First-principles data

OFR2 run on Al4AuCaGe2 (R-3m, rhombohedral) finished: density of states within about 0.2 eV of the Fermi energy = 0.167 states/eV per atom
optPBE-vdW run on AlCuNiPt (Pmmm, orthorhombic) finished: density of states within about 0.2 eV of the Fermi energy = 0.281 states/eV per atom, average vF = 4.552 10⁵ m/s
r2SCAN run on GaIn3Ag4Ba2 (P-4m2, tetragonal), [110] axis strained by +1%, remaining dimensions unchanged finished: density of states within about 0.2 eV of the Fermi energy = 0.646 states/eV per atom, energy relative to the unstrained structure = 0.377 meV/atom, applied uniaxial stress (σ > 0 for tension) = 0.580 GPa
LAK run on gamma-TiAl (P4/mmm), +4.5% shear strain between [110] and [001] finished: density of states within about 0.2 eV of the Fermi energy = 0.768 states/eV per atom, average vF = 4.191 10⁵ m/s, energy relative to the unstrained structure = 13.46 meV/atom, shear stress = 5.840 GPa
PBEsol run on PdPt4Fe5 (Pmmm, orthorhombic) finished: density of states within about 0.2 eV of the Fermi energy = 0.636 states/eV per atom, spin polarization near EF = -40.69 %, largest single-site spin moment (m_max) = 2.944 μ_B
PBEsol+SOC run on Au5Pu (P6/mmm, hexagonal) finished: density of states within about 0.2 eV of the Fermi energy = 1.550 states/eV per atom, largest single-site spin moment (m_max) = 4.972 μ_B, largest single-atom μ_orb (magnitude) = 3.004 μ_B
PBEsol run on TlCs4Sb3 (Pmm2, orthorhombic), using the Cs4TlBi3 cell parameters finished: density of states within about 0.2 eV of the Fermi energy = 0.379 states/eV per atom
SCAN+rVV10 run on MnAl2Ge (Cmcm) finished: density of states within about 0.2 eV of the Fermi energy = 0.216 states/eV per atom, spin polarization near EF = 30.90 %, largest single-site spin moment (m_max) = 1.039 μ_B